According to r2SCAN meta-GGA, La3IrSn3Ge2 (#189) has a main component Vzz of the EFG tensor at Ge of -17.9 ×10²¹ V/m², an asymmetry parameter of the electric field gradient at Ge of 0.00, a Ge quadrupolar coupling magnitude of 84.8 MHz and a position of the highest-frequency peak in the germanium NQR spectrum of 14.1 MHz.

According to r2SCAN+rVV10, SrAs2 (#11) has a main component Vzz of the EFG tensor at Sr of -1.39 ×10²¹ V/m², an asymmetry parameter of the electric field gradient at Sr of 0.88, a Sr quadrupolar coupling magnitude of 10.3 MHz and a position of the highest-frequency peak in the strontium NQR spectrum of 1.60 MHz.

At the r2SCAN meta-GGA level, Sr2VH6 (#225) shows a main component Vzz of the EFG tensor at Sr of 0.129 ×10²¹ V/m², an asymmetry parameter of the electric field gradient at Sr of 0.00, a Sr quadrupolar coupling magnitude of 0.949 MHz, a position of the highest-frequency peak in the strontium NQR spectrum of 0.158 MHz, a main component Vzz of the EFG tensor at V of 0.00 ×10²¹ V/m² and a main component Vzz of the EFG tensor at H of 0.44 ×10²¹ V/m².

At the r2SCAN meta-GGA level, Fe4RhPd5 (#12) shows a main component Vzz of the EFG tensor at Rh of -0.92 ×10²¹ V/m² and an asymmetry parameter of the electric field gradient at Rh of 0.74.

According to r2SCAN meta-GGA, CaRh4Sn6 (#121) has a main component Vzz of the EFG tensor at Ca of 3.48 ×10²¹ V/m², an asymmetry parameter of the electric field gradient at Ca of 0.00, a Ca quadrupolar coupling magnitude of 3.44 MHz, a position of the highest-frequency peak in the calcium NQR spectrum of 0.737 MHz, a main component Vzz of the EFG tensor at Rh of -4.80 ×10²¹ V/m² and an asymmetry parameter of the electric field gradient at Rh of 0.46.

According to r2SCAN meta-GGA, Y2TaRu5B2 (#127) has a main component Vzz of the EFG tensor at Y of 11.0 ×10²¹ V/m², an asymmetry parameter of the electric field gradient at Y of 0.32, a main component Vzz of the EFG tensor at Ta of -11.9 ×10²¹ V/m², an asymmetry parameter of the electric field gradient at Ta of 0.00, a Ta quadrupolar coupling magnitude of 911 MHz and a position of the highest-frequency peak in the tantalum NQR spectrum of 195 MHz.

At the r2SCAN+U level, NaFeF3 (Cmcm) shows a main component Vzz of the EFG tensor at Na of 0.23 ×10²¹ V/m², an asymmetry parameter of the electric field gradient at Na of 0.75, a Na quadrupolar coupling magnitude of 0.572 MHz, a position of the highest-frequency peak in the sodium NQR spectrum of 0.311 MHz, a main component Vzz of the EFG tensor at Fe of 17.9 ×10²¹ V/m² and an asymmetry parameter of the electric field gradient at Fe of 0.53.

At the r2SCAN+U level, Rb2CuCo3F12 (#2) shows a main component Vzz of the EFG tensor at Rb of -0.99 ×10²¹ V/m², an asymmetry parameter of the electric field gradient at Rb of 0.22, a Rb quadrupolar coupling magnitude of 3.19 MHz, a position of the highest-frequency peak in the rubidium NQR spectrum of 1.61 MHz, a main component Vzz of the EFG tensor at Cu of -18.5 ×10²¹ V/m² and an asymmetry parameter of the electric field gradient at Cu of 0.38.